DFT results

Calculations on the Ta4WMo5(110) surface (P4/mmm) (9.0 Å thick film) with HSE06 (remark: doubtful) yield a D(E) averaged from about 0.2 eV below to about 0.2 eV above EF of 0.566 states/eV per atom. Calculations on the V3Au2(110) surface (I4/mmm) (6.5 Å thick film) with r2SCAN+SOC yield a D(E) averaged from about 0.2 eV below to about 0.2 eV above EF of 0.726 states/eV per atom. With r²SCAN, we obtain for the NbV5W4(110) surface (P4/mmm) (4.3 Å thick film) a D(E) averaged from about 0.2 eV below to about 0.2 eV above EF of 1.431 states/eV per atom. Calculations on Co2Hf3Ge4 (C2/m) with r²SCAN yield a D(E) averaged from about 0.2 eV below to about 0.2 eV above EF of 0.537 states/eV per atom, a Hill shear modulus of 74.44 GPa, a VRH-averaged elastic modulus E of 192.7 GPa, an isotropic Poisson ratio (VRH) of 0.294, a polycrystalline P-wave velocity of 4.831 km s⁻¹ and an aggregate shear-wave velocity VS of 2.609 km s⁻¹.